Compound & System & Method & Remark & Result \\
\hline
amorphous phase of In-Ga-Zn-O with 5:1:6 cation stoichiometry & O atom (bonded to 1 In, 1 Ga and 1 Zn at 1.79 to 2.05 Å), defect-free, quenched sample 6 & r2SCAN with semicore states & such values missed their lab check; a learned potential made the glass & ¹⁷O QCC (C_Q) 5.04 MHz \\
amorphous In-Ga-Zn oxide (In:Ga:Zn = 1:4:1) & O atom (bonded to 1 In and 2 Ga; 3.06 Å from the defect) at interstitial H (charge -1; as a hydroxyl; nearest metals Ga at 2.3 Å, Ga at 2.4 Å, Ga at 2.6 Å, Ga at 2.7 Å and Ga at 2.8 Å) & r2SCAN & such values missed their lab check; a learned potential made the glass; metals trap two of the electrons, and in HSE06 such forms are almost never as stable as charge +1; includes a lasting rearrangement of the glass & ¹⁷O QCC (C_Q) 4.65 MHz; electric-field-gradient (EFG) asymmetry η 0.43 \\
amorphous gallium-zinc oxide (1:1 Ga:Zn) & O atom (bonded to 2 Ga and 1 Zn at 1.80 to 1.94 Å), defect-free, quenched sample 8 & LAK on r2SCAN geometries & such values missed their lab check; a learned potential made the glass & ¹⁷O QCC (C_Q) 4.80 MHz \\
amorphous Ga-Zn oxide (Ga:Zn = 2:1) & O atom (bonded to 2 Ga and 1 Zn; 1.97 Å from the defect) at interstitial H (charge -1; as a hydroxyl; nearest metals Ga at 2.4 Å, Ga at 2.5 Å, Ga at 2.6 Å, Ga at 2.8 Å and Zn at 3.0 Å) & r2SCAN & such values missed their lab check; a learned potential made the glass; metals trap two of the electrons; includes a lasting rearrangement of the glass & ¹⁷O QCC (C_Q) 5.25 MHz; electric-field-gradient (EFG) asymmetry η 0.50 \\
amorphous form of Ga$_{2}$O$_{3}$ & O atom (bonded to 3 Ga; 3.39 Å from the defect) at an O vacancy holding one H (charge -1; as H on metal; the missing O was bonded to 3 Ga; nearest metals Ga at 1.4 Å, Ga at 1.7 Å, Ga at 2.1 Å, Ga at 3.1 Å and Ga at 3.5 Å) & LAK on r2SCAN geometries & such values missed their lab check; a learned potential made the glass; metals trap two of the electrons & ¹⁷O QCC (C_Q) 3.53 MHz \\
amorphous In-Ga-Zn oxide (In:Ga:Zn = 4:1:1) & O atom (bonded to 2 In and 1 Ga at 1.86 to 2.08 Å), defect-free, quenched sample 6 & LAK on r2SCAN geometries & such values missed their lab check; a learned potential made the glass & ¹⁷O QCC (C_Q) 5.16 MHz \\
amorphous In-Ga-Zn oxide (In:Ga:Zn = 3:1:1) & O atom (bonded to 1 In and 2 Zn; 2.91 Å from the defect) at an O vacancy (charge +2; the missing O was bonded to 3 In and 1 Zn; nearest metals Zn at 2.1 Å, In at 2.3 Å, In at 2.4 Å, In at 2.6 Å and Ga at 3.8 Å) & r2SCAN & such values missed their lab check; a learned potential made the glass & ¹⁷O QCC (C_Q) 4.43 MHz; electric-field-gradient (EFG) asymmetry η 0.65 \\
amorphous In-Ga-Zn oxide (In:Ga:Zn = 1:1:2) & O atom (bonded to 1 Ga and 3 Zn; 3.41 Å from the defect) at interstitial H (charge -1; as a hydroxyl; nearest metals Zn at 2.5 Å, Ga at 2.5 Å, Zn at 2.6 Å, Ga at 2.7 Å and Zn at 2.8 Å) & r2SCAN & such values missed their lab check; a learned potential made the glass; metals trap two of the electrons, and in HSE06 such forms are almost never as stable as charge +1; includes a lasting rearrangement of the glass & ¹⁷O QCC (C_Q) 3.00 MHz; electric-field-gradient (EFG) asymmetry η 0.81 \\
amorphous phase of In-Ga-Zn-O with 2:1:1 cation stoichiometry & O atom (bonded to 1 In, 1 Ga and 1 Zn; 2.71 Å from the defect) at an O vacancy (charge +2; the missing O was bonded to 2 Ga and 1 Zn; nearest metals Ga at 1.8 Å, Zn at 1.9 Å, Ga at 2.7 Å, Ga at 2.7 Å and Ga at 3.4 Å) & LAK on r2SCAN geometries & such values missed their lab check; a learned potential made the glass & ¹⁷O QCC (C_Q) 4.59 MHz \\
amorphous indium-gallium oxide (2:1 In:Ga) & O atom (bonded to 3 In and 1 Ga at 1.91 to 2.43 Å), defect-free, quenched sample 8 & r2SCAN with semicore states & such values missed their lab check; a learned potential made the glass & ¹⁷O QCC (C_Q) 3.94 MHz \\
amorphous phase of In-Ga-Zn-O with 2:3:1 cation stoichiometry & O atom (bonded to 1 In and 2 Ga; 3.37 Å from the defect) at an O vacancy holding one H (charge +1; as H on metal; the missing O was bonded to 1 In and 2 Ga; nearest metals Ga at 1.8 Å, In at 2.2 Å, Ga at 2.5 Å, Ga at 3.4 Å and Ga at 3.8 Å) & HSE06 on r2SCAN geometries & such values missed their lab check; a learned potential made the glass & ¹⁷O QCC (C_Q) 6.20 MHz \\
amorphous gallium-zinc oxide (5:1 Ga:Zn) & O atom (neighbours Ga at 1.82 Å (which has 4 O), Ga at 1.90 Å (3 O), Zn at 1.98 Å (4 O); 2.97 Å from the defect) at an O vacancy with one H 2.1 Å away (charge -1; as H on metal; the missing O was bonded to 3 Ga; the metals nearest to the vacant site are Ga at 1.5 Å, Ga at 1.6 Å, Ga at 2.1 Å, Ga at 3.2 Å and Zn at 3.3 Å) & LAK on r2SCAN geometries & such values missed their lab check; a learned potential made the glass; metals trap two of the electrons & ¹⁷O QCC (C_Q) 4.89 MHz; electric-field-gradient (EFG) asymmetry η 0.30 \\
amorphous indium-gallium oxide (3:1 In:Ga) & O atom (bonded to 3 In; 2.52 Å from the defect) at interstitial H (charge +1; as a hydroxyl; nearest metals In at 2.4 Å, In at 2.6 Å, In at 2.6 Å, In at 2.8 Å and In at 2.9 Å) & HSE06 on r2SCAN geometries & such values missed their lab check; a learned potential made the glass & ¹⁷O QCC (C_Q) 5.63 MHz \\
amorphous gallium-zinc oxide (1:5 Ga:Zn) & O atom (bonded to 4 Zn; 3.57 Å from the defect) at interstitial H (charge +1; as a hydroxyl; nearest metals Zn at 2.4 Å, Zn at 2.5 Å, Zn at 2.6 Å, Zn at 2.6 Å and Ga at 2.8 Å) & HSE06 on r2SCAN geometries & such values missed their lab check; a learned potential made the glass & ¹⁷O QCC (C_Q) -2.44 MHz \\
amorphous gallium-zinc oxide (1:2 Ga:Zn) & O atom (bonded to 2 Ga and 1 Zn; 3.33 Å from the defect) at an O vacancy holding one H (charge -1; as H on metal; the missing O was bonded to 4 Zn; nearest metals Zn at 1.8 Å, Zn at 1.8 Å, Zn at 2.0 Å, Zn at 2.2 Å and Ga at 3.1 Å) & HSE06 on r2SCAN geometries & such values missed their lab check; a learned potential made the glass; it may ionize in a larger cell; metals trap two of the electrons, and in HSE06 such forms are almost never as stable as charge +1 & ¹⁷O QCC (C_Q) 5.33 MHz \\
amorphous indium-gallium oxide (1:1 In:Ga) & O atom (bonded to 3 In and 1 Ga; 3.47 Å from the defect) at an O vacancy with one H 4.3 Å away (charge -1; as H on metal; the missing O was bonded to 1 In and 2 Ga; the metals nearest to the vacant site are Ga at 1.6 Å, Ga at 1.7 Å, In at 1.8 Å, Ga at 2.7 Å and Ga at 4.2 Å) & HSE06 on r2SCAN geometries & such values missed their lab check; a learned potential made the glass; metals trap two of the electrons, and in HSE06 such forms are almost never as stable as charge +1 & ¹⁷O QCC (C_Q) -4.41 MHz \\
amorphous indium-zinc oxide (5:1 In:Zn) & O atom (bonded to 4 In at 2.15 to 2.22 Å), defect-free, quenched sample 7 & r2SCAN with semicore states & such values missed their lab check; a learned potential made the glass; the sign means little, as η is near 1 & ¹⁷O QCC (C_Q) 1.19 MHz \\
amorphous phase of In-Ga-Zn-O with 3:2:1 cation stoichiometry & O atom (bonded to 1 In, 1 Ga and 1 Zn; 3.12 Å from the defect) at an O vacancy (charge 0; the missing O was bonded to 1 In, 1 Ga and 1 Zn; nearest metals In at 1.8 Å, Ga at 2.5 Å, Zn at 2.6 Å, Zn at 2.7 Å and In at 3.3 Å) & HSE06 on r2SCAN geometries & such values missed their lab check; a learned potential made the glass; it may ionize in a larger cell & ¹⁷O QCC (C_Q) 5.76 MHz \\
amorphous indium-zinc oxide (2:1 In:Zn) & O atom (bonded to 3 In and 1 Zn at 1.89 to 2.33 Å), defect-free, quenched sample 3 & r2SCAN with semicore states & such values missed their lab check; a learned potential made the glass & ¹⁷O QCC (C_Q) 1.46 MHz \\
amorphous indium-zinc oxide (1:1 In:Zn) & O atom (bonded to 2 In and 1 Zn; 1.81 Å from the defect) at interstitial H (charge +1; as a hydroxyl; nearest metals In at 2.6 Å, In at 2.7 Å, In at 2.8 Å, Zn at 3.0 Å and In at 3.1 Å) & LAK on r2SCAN geometries & such values missed their lab check; a learned potential made the glass & ¹⁷O QCC (C_Q) 3.64 MHz \\
amorphous In-Ga-Zn oxide (In:Ga:Zn = 1:1:4) & O atom (bonded to 1 Ga and 2 Zn; 1.94 Å from the defect) at interstitial H (charge -1; as a hydroxyl; nearest metals Zn at 2.5 Å, Zn at 2.5 Å, Zn at 2.5 Å, Zn at 2.8 Å and Ga at 3.2 Å) & r2SCAN & such values missed their lab check; a learned potential made the glass; it may ionize in a larger cell; metals trap two of the electrons, and in HSE06 such forms are almost never as stable as charge +1 & ¹⁷O QCC (C_Q) 3.09 MHz; electric-field-gradient (EFG) asymmetry η 0.35 \\
amorphous indium-gallium oxide (1:2 In:Ga) & O atom (bonded to 2 In and 1 Ga; 2.77 Å from the defect) at an O vacancy holding one H (charge -1; as H on metal; the missing O was bonded to 2 Ga; nearest metals Ga at 1.4 Å, Ga at 1.7 Å, Ga at 2.6 Å, In at 2.9 Å and In at 3.5 Å) & HSE06 on r2SCAN geometries & such values missed their lab check; a learned potential made the glass; metals trap two of the electrons, and in HSE06 such forms are almost never as stable as charge +1 & ¹⁷O QCC (C_Q) 5.31 MHz \\
amorphous phase of In-Ga-Zn-O with 10:1:1 cation stoichiometry & O atom (bonded to 3 In at 2.08 to 2.14 Å), defect-free, quenched sample 6 & r2SCAN with semicore states & such values missed their lab check; a learned potential made the glass; the sign means little, as η is near 1 & ¹⁷O QCC (C_Q) -5.16 MHz \\
low-density amorphous InGaZnO$_{4}$ (5.24 g/cm³) & O atom (bonded to 3 In and 1 Ga; to 3 In without the defect; 2.98 Å from the defect) at an O vacancy holding one H (charge -1; as H on metal; the missing O was bonded to 2 In and 1 Zn; nearest metals In at 1.5 Å, In at 1.8 Å, Zn at 2.1 Å, Ga at 3.3 Å and Zn at 3.5 Å) & LAK on r2SCAN geometries & such values missed their lab check; a learned potential made the glass; it may ionize in a larger cell; metals trap two of the electrons, and in HSE06 such forms are almost never as stable as charge +1 & ¹⁷O QCC (C_Q) 1.55 MHz \\
amorphous indium-zinc oxide (1:2 In:Zn) & O atom (bonded to 2 In and 2 Zn; 2.81 Å from the defect) at an O vacancy with one H 3.9 Å away (charge -1; as H on metal; the missing O was bonded to 1 In and 3 Zn; the metals nearest to the vacant site are In at 1.7 Å, Zn at 1.8 Å, In at 2.4 Å, In at 2.5 Å and Zn at 3.2 Å) & HSE06 on r2SCAN geometries & such values missed their lab check; a learned potential made the glass; it may ionize in a larger cell; metals trap two of the electrons, and in HSE06 such forms are almost never as stable as charge +1; includes a lasting rearrangement of the glass & ¹⁷O QCC (C_Q) 3.55 MHz \\
amorphous form of In$_{2}$O$_{3}$ & O atom (bonded to 3 In; to 4 In without the defect; 3.60 Å from the defect) at interstitial H (charge -1; as a hydroxyl; nearest metals In at 2.6 Å, In at 2.7 Å, In at 2.7 Å, In at 2.8 Å and In at 2.9 Å) & r2SCAN & such values missed their lab check; a learned potential made the glass; it may ionize in a larger cell; metals trap two of the electrons, and in HSE06 such forms are almost never as stable as charge +1; includes a lasting rearrangement of the glass & ¹⁷O QCC (C_Q) -4.88 MHz; electric-field-gradient (EFG) asymmetry η 0.76 \\
amorphous phase of In-Ga-Zn-O with 1:2:1 cation stoichiometry & O atom (bonded to 3 In and 1 Ga; to 2 In and 1 Ga without the defect; 3.10 Å from the defect) at an O vacancy holding two H (charge +2; as one H on metal and a hydroxyl; the missing O was bonded to 2 In, 1 Ga and 1 Zn; nearest metals Zn at 2.0 Å, In at 2.2 Å, In at 2.3 Å, Ga at 2.5 Å and In at 3.4 Å) & r2SCAN & such values missed their lab check; a learned potential made the glass; the sign means little, as η is near 1 & ¹⁷O QCC (C_Q) 2.41 MHz; electric-field-gradient (EFG) asymmetry η 0.91 \\
amorphous In-Ga-Zn oxide (In:Ga:Zn = 4:2:3) & O atom (bonded to 3 In; to 3 In and 1 Zn without the defect; 2.76 Å from the defect) at an O vacancy holding two H (charge 0; as two H on metals; the missing O was bonded to 1 In, 1 Ga and 2 Zn; nearest metals Ga at 1.6 Å, Zn at 1.9 Å, In at 2.5 Å, Zn at 2.7 Å and Zn at 3.4 Å) & LAK on r2SCAN geometries & such values missed their lab check; a learned potential made the glass & ¹⁷O QCC (C_Q) 4.06 MHz \\
amorphous In-Ga oxide (In:Ga = 1:5) & O atom (bonded to 2 In and 1 Ga; 3.51 Å from the defect) at interstitial H (charge -1; as a hydroxyl; nearest metals Ga at 2.3 Å, Ga at 2.8 Å, Ga at 2.8 Å, Ga at 2.8 Å and Ga at 3.2 Å) & HSE06 on r2SCAN geometries & such values missed their lab check; a learned potential made the glass; the structure isn't a minimum in HSE06; metals trap two of the electrons, and in HSE06 such forms are almost never as stable as charge +1 & ¹⁷O QCC (C_Q) 5.74 MHz \\
amorphous indium-zinc oxide (1:5 In:Zn) & O atom (bonded to 2 In and 2 Zn; 3.03 Å from the defect) at interstitial H (charge -1; as a hydroxyl; nearest metals Zn at 2.3 Å, Zn at 2.3 Å, Zn at 2.5 Å, Zn at 2.5 Å and In at 2.6 Å) & r2SCAN & such values missed their lab check; a learned potential made the glass; it may ionize in a larger cell; metals trap two of the electrons, and in HSE06 such forms are almost never as stable as charge +1; the sign means little, as η is near 1 & ¹⁷O QCC (C_Q) -1.49 MHz; electric-field-gradient (EFG) asymmetry η 0.94 \\
amorphous phase of In-Ga-Zn-O with 1:3:2 cation stoichiometry & O atom (bonded to 2 Ga and 1 Zn; 3.59 Å from the defect) at interstitial H (charge -1; as a hydroxyl; nearest metals Ga at 2.4 Å, Ga at 2.7 Å, Ga at 2.7 Å, In at 2.7 Å and In at 2.8 Å) & r2SCAN & such values missed their lab check; a learned potential made the glass; metals trap two of the electrons, and in HSE06 such forms are almost never as stable as charge +1 & ¹⁷O QCC (C_Q) 5.28 MHz; electric-field-gradient (EFG) asymmetry η 0.67 \\
amorphous phase of In-Ga-Zn-O with 2:1:3 cation stoichiometry & O atom (bonded to 1 In, 1 Ga and 2 Zn; 2.56 Å from the defect) at an O vacancy holding one H (charge -1; as H on metal; the missing O was bonded to 2 In and 1 Ga; nearest metals Ga at 2.0 Å, In at 2.4 Å, In at 2.4 Å, Zn at 3.1 Å and Ga at 3.1 Å) & r2SCAN & such values missed their lab check; a learned potential made the glass; it may ionize in a larger cell; metals trap two of the electrons, and in HSE06 such forms are almost never as stable as charge +1; includes a lasting rearrangement of the glass & ¹⁷O QCC (C_Q) -3.73 MHz; electric-field-gradient (EFG) asymmetry η 0.83 \\